First-principles data

crystal; space group; method; result
SrMoF7; P21; r²SCAN+U; "hole mass along the b-axis 22 mₑ; effective mass of holes along c* 26 mₑ"
NpNaN2; C2/m, monoclinic; r²SCAN; "convex hull distance ΔE_hull 0.0 meV atom⁻¹; atomisation energy per atom 4.91 eV/atom; volumetric mass density 7.90 g cm⁻³; formation energy with SOC -1.176 eV/atom"
FrNbP2O8; C2/m, monoclinic; HSE06; "computed minimum vertical gap between the valence and conduction bands 4.34 eV; computed band gap including spin-orbit coupling 4.18 eV; computed spin-orbit-corrected direct band-gap energy 4.31 eV"
Ac3NiGa2O9; P-3m1; r²SCAN+U; volume 12 Å³/atom
SnCoLa4Sb; Cmcm, orthorhombic; r²SCAN; "Im ε_inter at ħω = 0.5 eV 40; Im ε_inter at ħω = 0.75 eV 23; Im ε_inter at ħω = 1 eV 19; Im ε_inter at ħω = 1.25 eV 18; Im ε_inter at ħω = 1.5 eV 20; Im ε_inter at ħω = 2 eV 15"
LuPt2Cu3; R3m; r²SCAN; volume 15 Å³/atom
InAgTeS; Cc, monoclinic; r²SCAN+rVV10; C46 -1.1 GPa
Ga5Zn6Ag; Pmmm, orthorhombic; r²SCAN; volume 17 Å³/atom
IrCr5V6; Immm, orthorhombic; r²SCAN; volume 13 Å³/atom
NbZrSi; I4/mmm, tetragonal; r²SCAN; "Zr 4d contribution to N(EF) in states per eV per Zr atom 0.49; Nb 4d contribution to N(EF) in states per eV per Nb atom 0.60; Si 3p contribution to N(EF) in states per eV per Si atom 0.13"
Y3Mg3Ir2Ag; P-62m; r²SCAN; "average Bader charge of Y 1.61 e; average Bader charge of Mg 1.39 e; average Bader charge of Ir -3.06 e; average Bader charge of Ag -2.90 e"
Zr6FeCl15; Im-3m, cubic; r²SCAN+rVV10 shifted to the HSE06 gap; "long-wavelength refractive index 2.36; clamped-ion dielectric permittivity ε(∞) 5.58; n at 589 nm 2.65; energy at which direct absorption first reaches 1 per micrometre 1.97 eV; computed energy difference ΔE (absorption onset minus band gap) 1.41 eV; energy at which direct absorption first reaches 10 per micrometre 2.45 eV"
Y2PdPt9; P4/mmm; r²SCAN; "EFG Vzz (Y) -0.68 ×10²¹ V/m²; ηQ(Y) 0.00; EFG Vzz (Pd) -3.34 ×10²¹ V/m²; ηQ(Pd) 0.00; magnitude of the Pd quadrupole coupling constant 53.2 MHz; highest nuclear quadrupole resonance frequency of palladium 16.0 MHz"
SrCaAg2; Pmma; r²SCAN; "Im ε_inter at ħω = 0.5 eV 43; Im ε_inter at ħω = 0.75 eV 41; Im ε_inter at ħω = 1 eV 24; Im ε_inter at ħω = 1.25 eV 15; Im ε_inter at ħω = 1.5 eV 12; Im ε_inter at ħω = 2 eV 9.3"
NiAgSe2; R-3m, rhombohedral; r²SCAN; "bulk resistivity times mean free path along the axis where the product is largest 22.8 ×10⁻¹⁶ Ω m²; spin polarization P of the electric current 92 %"
Rh3V2MgSb3; Cc, monoclinic; r²SCAN; "electron effective mass at 17° from the normal to the ab plane 1.0 mₑ; electron effective mass along the b axis 1.1 mₑ; effective mass mn* for electrons 17° away from the a axis 2.0 mₑ"
K3LaTe2O9; P63/mmc; r²SCAN; E(VB) − E(VB−1) 0.00 eV
Ga2Cr4CN; P-3m1, trigonal; r²SCAN; "logarithmic derivative of the magnetic moment with respect to volume 1.32; incompressibility K 144 GPa"
Ag3ZrBr7; Cm; r²SCAN+rVV10; computed band-gap energy 2.1 eV
Pt2Pd4Mg; C2/m, monoclinic; r²SCAN; "4d-projected electron count per Pd site in the occupied bands 9.4; mean energy of the filled palladium 4d states measured from the Fermi level -2.61 eV; 5d-projected electron count per Pt site in the occupied bands 9.0; mean energy of the filled platinum 5d states measured from the Fermi level -3.01 eV"
TiNaCl2F2; C2/c, monoclinic; HSE06; magnitude of the largest Ti magnetic moment within atomic spheres 0.66 μB
ScTe2; Cmcm, orthorhombic; r²SCAN+rVV10; "Im ε_inter at ħω = 0.5 eV 0.23; Im ε_inter at ħω = 0.75 eV 0.48; Im ε_inter at ħω = 1 eV 1.7; Im ε_inter at ħω = 1.25 eV 4.0; Im ε_inter at ħω = 1.5 eV 7.5; Im ε_inter at ħω = 2 eV 12"
OsTlO3; R-3, rhombohedral; r²SCAN+rVV10; separation of the two highest valence bands in the VBM spin channel 0.37 eV
In2Zn3Pd4; C2/m, monoclinic; r²SCAN; "Im ε_inter at ħω = 3 eV 9.0; Im ε_inter at ħω = 5 eV 7.2"